Computed values

crystal, space group, system, theory, remark, result
clean Pt(111), -, "reaction EtOH → C2H5O* + H* (by C-H scission; EtOH = ethanol), 1.07 nm² cell, gas at 10 Pa", transition-state theory on r2SCAN+rVV10, this method missed its lab check on sticking probabilities; its electronic state is in doubt, Arrhenius activation energy of the reaction from the adsorbed state (250 °C) 0.46 eV; log10 of the prefactor of the reaction from the adsorbed state in s⁻¹ (250 °C) 13.2; log10 of the rate constant of the reaction from the adsorbed state in s⁻¹ (250 °C) 8.8; log10 of the reverse rate constant in s⁻¹ (250 °C) 3.8; log10 of the reaction probability per collision (250 °C) -0.6
gaseous MeNH2⁺, -, "doublet, cation of: methylamine", ωB97X-D3(BJ), -, shortest C-H bond length 1.091 Å; longest C-H bond length 1.113 Å; C-N distance 1.414 Å; N-H bond length 1.021 Å
InGaZnO4 (amorphous), -, "Zn atom (neighbours O at 1.86, 1.90 and 2.05 Å; nearest metal In at 2.95 Å; 1.92 Å from the defect) at an O vacancy (charge +1; the missing O was bonded to 1 In and 3 Zn; nearest metals Zn at 1.9 Å, Zn at 2.1 Å, In at 2.1 Å, Zn at 2.5 Å and Ga at 3.3 Å)", LAK on r2SCAN geometries, a learned potential made the glass; it may ionize in a larger cell; this form is never the stable one in HSE06, net s spin on the atom (in its PAW sphere) 0.036 electrons; net p spin on the atom (in its PAW sphere) 0.033 electrons; net d spin on the atom (in its PAW sphere) 0.006 electrons
"substrate-free Hf0.5Zr0.5O2 film 6 cation layers thick, cut parallel to the (100) plane of the antipolar Pbca crystal", -, "indexed on a 10.0 × 5.2 × 5.1 Å cell, Hf and Zr in alternate planes, with 2 × (O replaced by NH) on each face per 27 Å² cell", r2SCAN+rVV10, not checked against measurements, "mean cation Bader charge in cation layer 1 (counted from the surface, mean of both faces) 2.50 e; mean cation Bader charge in cation layer 2 (counted from the surface, mean of both faces) 2.62 e; mean cation Bader charge in cation layer 3 (counted from the surface, mean of both faces) 2.67 e"
surface-hydroxylated α-Al2O3(0001) with bridge-bonded OH at an areal density of 15.3 nm⁻², -, "band of the symmetric C-H stretch of CH3 bonded to Si (3 modes per cell) at the reacting site after the step O-H* + SiMe3Cl → O-SiMe3* + HCl, 1.4 nm² cell", r2SCAN+rVV10, such values missed their lab check in r2SCAN+rVV10; the product may have lower forms, harmonic wavenumber of the band's lowest mode 2994 cm-1; harmonic wavenumber of the band's highest mode 3011 cm-1; harmonic wavenumber (as seen by a field normal to the surface) 3010 cm-1; harmonic wavenumber (as seen by a field parallel to the surface) 3000 cm-1
LaIr3, R-3m, r2SCAN structure, HSE06 + Boltzmann transport with a constant mean free path, not checked against measurements, "transverse orbital magnetoresistance Δρ/ρ (averaged over three axes, with field times mean free path at 100 T nm) 3.7 %; transverse orbital magnetoresistance Δρ/ρ (averaged over three axes, with field times mean free path at 1000 T nm) 74 %; longitudinal orbital magnetoresistance Δρ/ρ (averaged over three axes, with field times mean free path at 100 T nm) 1.8 %; longitudinal orbital magnetoresistance Δρ/ρ (averaged over three axes, with field times mean free path at 1000 T nm) 29 %"
reaction step ScI3* + Al(N(CH3)2)3* → ScI2* + Al(N(CH3)2)3I* on Al3Sc(111) with both Al and Sc in the terminating layer, -, -, optB88-vdW//rev-vdW-DF2, the same calculation in rev-vdW-DF2 missed its lab check, activation barrier from the separately adsorbed reactants 1.19 eV
"monoclinic Hf0.5Zr0.5O2 (P21/c) with Sc on 6.25% of its metal sites, 1.56% of its O sites vacant as charge compensation and an extra 1.56% vacant without it", -, "stress-free, one quasi-random Hf15Zr15Sc2O62 cell", DFT (PBEsol), not checked against measurements, energy relative to the polar Pca21 phase -48.8 meV per formula unit
reaction CH2NH* → CHNH* + H* on Si-terminated ZrSi2(021) (axes c < a < b), -, -, RPBE//rev-vdW-DF2, not checked against measurements, reaction energy (each species adsorbed separately) -0.08 eV
single H2 molecule in an interstitial position in amorphous 5:1 Ga-Zn oxide, -, -, HSE06 hybrid DFT, a learned potential made the glass; not checked against measurements, "standard deviation over sites beside voids of the lowest single-hop barrier (charge 0, from H2 to one H on metal and a hydroxyl) 0.20 eV; standard deviation over sites beside voids of the lowest single-hop barrier (charge 0, H2 moves to another place) 0.47 eV"
NTa, No. 225, "in shear on (001) along [110], other stresses relaxed", r2SCAN meta-GGA, "in r2SCAN the structure is unstable, or nearly so, even before it's strained", strain energy (at 35% shear strain) 225.6 meV/atom; strain energy (at 38.5% shear strain) 285.4 meV/atom; strain energy (at 40.2% shear strain) 317.4 meV/atom; strain energy (at 42% shear strain) 349.9 meV/atom; strain energy (at 42.9% shear strain) 365.8 meV/atom; strain energy (at 43.8% shear strain) 380.9 meV/atom
aluminum at the coincidence interface joining Cu(111) to a graphene bilayer, -, "one solute atom per 0.66 nm², matched at 12:13 surface cells, rotated by 16.1°, graphene strained by -1.5% and -1.5%", r2SCAN+rVV10, "not checked against measurements; an idealized interface, with no sites tried inside the graphene", free-surface segregation energy from a substitutional site in bulk Cu (negative if bound) (solute on the graphene fracture surface) 3.58 eV
amorphous Si3N4 with 4.3 NH2 and 4.3 NH per nm², -, "reaction [C5H7O2]* + Ru(dmpd)2 → dmpd* + [C5H7O2]Ru(dmpd) (Ru(dmpd)2 = bis(2,4-dimethylpentadienyl)ruthenium) at a full inhibitor layer of acetylacetone (enol) (bound by Hacac + NH2* → C5H7O2* + NH3; 3.4 per nm²), less one molecule per cell,, 1.16 nm² cell", ωB97M-V//r2SCAN+rVV10, "not checked against measurements; from a constrained structure, not a true saddle; its edge-sharing tetrahedra may be unusually reactive; one patch of a glass that a learned potential made; the slab has a lower form", transition-state energy (relative to the separated reactants) 6.43 eV; activation barrier (from the adsorbed state) 7.40 eV
MoSi2, No. 139, "self-supporting film (orientation (110), thickness 0.23 nm), 1 atomic layer", r2SCAN meta-GGA, "magnetic here, unlike the bulk, perhaps spuriously", largest atomic magnetic moment 1.94 μB; lowest atomic magnetic moment (negative if opposed to the largest) -0.07 μB; net sum of the atomic magnetic moments (per 3-atom cell) 1.80 μB
PH adsorbed on Si-terminated PtSi(011) (axes b < a < c), -, -, optB88-vdW//rev-vdW-DF2, the same calculation in rev-vdW-DF2 missed its lab check, formation energy (against PH3(g) and H2(g)) -0.57 eV
CClLa2, No. 166, -, r2SCAN + Boltzmann transport with electron-phonon scattering, this method missed its lab check, "phonon-limited resistivity at 295 K (along a) 33.9 μΩ cm; phonon-limited resistivity at 295 K (along c) 176 μΩ cm; phonon-limited resistivity at 295 K (from the conductivity's mean over directions) 46.4 μΩ cm; electron mean free path at 295 K, as ρλ over the phonon-limited resistivity 4.59 nm"